Computed values

Q: What does r2SCAN meta-GGA give for interstitial H near the interface of HfO2 on Ga-terminated GaAs(001) (2.5 Å into the GaAs from interface 2, the lower cation-terminated (001) face of GaAs against HfO2, bonded to 1 As at charge +1, bonded to 1 Ga at charge -1, Fermi level at the VBM of GaAs, against H2 molecules) (remark: one site in one model; not checked against measurements)?
A: The ΔE_f, charge state +1 is 0.77 eV, the ΔE_f, charge state 0 is 1.65 eV and the ΔE_f, charge state -1 is 1.75 eV.

Q: What does optB88-vdW//rev-vdW-DF2 give for COH adsorbed on Al-terminated D023-ZrAl3(110) (remark: the same calculation in rev-vdW-DF2 missed its lab check)?
A: The reaction energy to form it from the gases CH4, H2O and H2 is 2.26 eV.

Q: What does HISS give for a Si vacancy near the interface of SiO2 on relaxed Si0.75Ge0.25(001) (1.2 Å into the Si0.75Ge0.25 from interface 1, at a site bonded to 1 Ge + 1 O + 2 Si, Fermi level at the VBM of Si0.75Ge0.25, against Si) (remark: one site in one model; includes a wider rearrangement of the stack; not checked against measurements)?
A: The ΔE_f, charge state +2 is 4.17 eV.

Q: What does r2SCAN+rVV10//rev-vdW-DF2 give for an atomic H adsorbate on Si-terminated t-WSi2(112) with 9.6 preadsorbed Si/nm² (1.24 nm² cell) (remark: the same calculation in rev-vdW-DF2 missed its lab check on clean surfaces; the surface itself rearranges)?
A: The ΔE_form, H2(g) reference is -0.64 eV and the ΔE_ads relative to the clean surface (positive = weaker adsorption) is 0.05 eV.

Task: estimate the optB88-vdW//rev-vdW-DF2 result for Hf(CH3)Cp2 adsorbed on Hf/N-terminated HfN(100) (remark: the same calculation in rev-vdW-DF2 missed its lab check).
Answer: formation energy E_f with respect to solid hafnium and gaseous CH4 and H2 8.86 eV

Q: What does HISS give for interstitial H near the interface of SiO2 on Si(001) (0.6 Å into the amorphous SiO2 from interface 1, bonded to 2 Si at charge +1, bonded to 1 Si at charge -1, Fermi level at the VBM of Si, against H2 molecules) (remark: one site in one model; its depth differs with its charge; not checked against measurements)?
A: The ΔE_f, charge state +1 is 0.21 eV.

Task: estimate the DD-PBE0 result for interstitial F in amorphous In-Zn-O with an In/Zn atomic ratio of 2/1 (at a site where it rests at charge -1 as a fluoride ion, with F bonded to Zn at 2.07 Å, In at 2.18 Å, In at 2.47 Å, Fermi level at the conduction band minimum, against ½F2) (remark: a learned potential made the glass; not checked against measurements; one site in one model).
Answer: ΔE_f (charge -1) -3.19 eV

Q: What does HISS give for N on O's site near the interface of amorphous HfO2 on amorphous In3GaZn2O8 (0.5 Å into the amorphous In3GaZn2O8 from interface 1, at a site bonded to 1 Ga + 1 Hf + 1 Zn, Fermi level at the VBM of amorphous In3GaZn2O8, against N2 molecules and O2 molecules) (remark: one site in one model; includes a wider rearrangement of the stack; not converged with the cell's size; not checked against measurements)?
A: The ΔE_f, charge state +5 is -5.00 eV, the ΔE_f, charge state +3 is -0.68 eV and the ΔE_f, charge state +2 is 1.26 eV.

Task: estimate the r2SCAN+rVV10//rev-vdW-DF2 result for atomic H adsorbed on Si-terminated NiSi2(111) precovered with 13.0 Ni per nm² (1.15 nm² cell) (remark: the same calculation in rev-vdW-DF2 missed its lab check on clean surfaces).
Answer: ΔE_form, H2(g) reference -0.29 eV and ΔE_ads relative to the clean surface (positive = weaker adsorption) 0.13 eV

Q: What does r2SCAN+rVV10//rev-vdW-DF2 give for COOH on the (10-15) face of ruthenium precovered by 1,3-cyclohexadiene at 1.2 per nm² (1.69 nm² cell, chd: 1,3-cyclohexadiene) (remark: the same calculation in rev-vdW-DF2 missed its lab check on clean surfaces)?
A: The reaction energy to form it from the gases H2O, CH4 and H2 is 0.93 eV.

Q: What does optB88-vdW//rev-vdW-DF2 give for SiH2Cl adsorbed on Si-terminated IrSi(011) (axes b < a < c) precovered with 2.5 CH2CHCH2 per nm² (1.57 nm² cell) (remark: the same calculation in rev-vdW-DF2 missed its lab check on clean surfaces)?
A: The reaction energy to form it from the gases SiH4, HCl and H2 is -2.49 eV and the ΔE_ads relative to the clean surface (positive = weaker adsorption) is -0.17 eV.

Q: What does HSE06 hybrid DFT give for V_O in a-In-La-O (In:La = 5:1) (mean over sites, Fermi level at the conduction band minimum, against ½O2) (remark: a learned potential made the glass; not checked against measurements; some of its traps are shallow in r2SCAN, and may ionise in a larger cell; at some sites another trap is over 1 eV lower)?
A: The ΔE_f (charge 0) is 3.68 eV.